First-principles data

tetragonal perovskite NaTaO3
functional: a fit to the RPA's screening (on r2SCAN's bands)
range-separation parameter: 1.35 Å⁻¹

In2(CN2)3 (#167)
functional: a fit to the RPA's screening (on r2SCAN's bands)
range-separation parameter: 1.29 Å⁻¹

Mg2ZnSe2S (#36)
functional: a fit to the RPA's screening (on r2SCAN's bands)
range-separation parameter: 1.18 Å⁻¹

Ca4Bi2O9 (P-3c1)
functional: a fit to the RPA's screening (on r2SCAN's bands)
range-separation parameter: 1.36 Å⁻¹

Ag2CdSiTe3S (#8)
functional: a fit to the RPA's screening (on r2SCAN's bands)
range-separation parameter: 1.19 Å⁻¹

K2GeSe3 (#2)
functional: a fit to the RPA's screening (on r2SCAN's bands)
range-separation parameter: 1.15 Å⁻¹

orthorhombic InS (Pnnm)
functional: a fit to the RPA's screening (on r2SCAN's bands)
range-separation parameter: 1.24 Å⁻¹

normal spinel MgIn2O4
functional: a fit to the RPA's screening (on r2SCAN's bands)
range-separation parameter: 1.39 Å⁻¹